At the r²SCAN+rVV10//rev-vdW-DF2 level, Ru(acac)3 adsorbed on Ru(0001) precovered with 12.6 Si per nm² (1.59 nm² cell, acac: acetylacetonate) (remark: the same calculation in rev-vdW-DF2 missed its lab check on clean surfaces; the surface itself rearranges; an adsorbed state may be short-lived; the layer has a lower arrangement that the search missed; the search may have missed a lower arrangement of the layer; it binds differently on the clean surface) shows a ΔΔE_ads vs. clean surface (positive = weaker binding) of 2.81 eV.
According to rev-vdW-DF2, PF3 adsorbed on Mo(110) precovered with 3.4 I per nm² (1.75 nm² cell) (remark: this method missed its lab check on clean surfaces; the clean surface's cell may differ in width) has a ΔΔE_ads vs. clean surface (positive = weaker binding) of -0.08 eV.